DFT results

Tm₃Co₄Ge₁₃ (Pm3̄n, cubic) / r2SCAN meta-GGA / crystal density 8.59 g cm⁻³
Sr2FeMoO6 (P21/c) / r²SCAN+U / crystal density 5.69 g cm⁻³ [expt.: Sr2FeMoO6 (double perovskite, P4/mmm): density 5714 kg/m³, or 5.714 g/cm³]
Y₅Ge₆ (Cmmm, orthorhombic) / r2SCAN meta-GGA / crystal density 5.95 g cm⁻³
BaLaMgRuO6 (I-4) / r2SCAN meta-GGA / crystal density 6.53 g cm⁻³
calcium closo-dodecaborate (C2/c, monoclinic) / r2SCAN meta-GGA (remark: elastically unstable) / crystal density 1.31 g cm⁻³
TiV(PO₄)₃ (R3c, rhombohedral) / r2SCAN meta-GGA / crystal density 2.86 g cm⁻³
Ca2AgAu6 (P-3m1) / r2SCAN meta-GGA / crystal density 12.2 g cm⁻³
Cs₂CeI₄Br₂ (C2/m, monoclinic) / r²SCAN+rVV10 / crystal density 4.61 g cm⁻³
MnAu₆Ge (I4/mmm, tetragonal) / r2SCAN meta-GGA / crystal density 15.5 g cm⁻³
La8Co3Rh2 (C2/m) / r2SCAN meta-GGA / crystal density 6.57 g cm⁻³
disilver sulfide (P2₁2₁2₁, orthorhombic) / r2SCAN meta-GGA / crystal density 7.50 g cm⁻³ [expt.: Ag2S (acanthite, monoclinic, P21/c): density 7.317 g/cm³]
dicesium carbonate (Pnma, orthorhombic) / r2SCAN meta-GGA (remark: elastically unstable) / crystal density 4.12 g cm⁻³ [expt.: Cs2CO3 (P21/c): density 4.24 g/cm³]